We ran r2SCAN meta-GGA on a V_O–NH complex near the o-HfO2(100)/a-SiO2 interface (0.7 Å into the orthorhombic HfO2 from interface 1) (remark: one site in one model; a metastable level in HSE06; the passivant doesn't stay bonded at the defect; its depth differs with its charge; the same calculation in HSE06 missed its lab check) and found that its trap energy above the o-HfO2 valence band maximum, +4/+3 transition is 1.45 eV, its trap energy above the o-HfO2 valence band maximum, +3/+2 transition is 1.14 eV and its trap energy above the o-HfO2 valence band maximum, +2/+1 transition is 1.76 eV.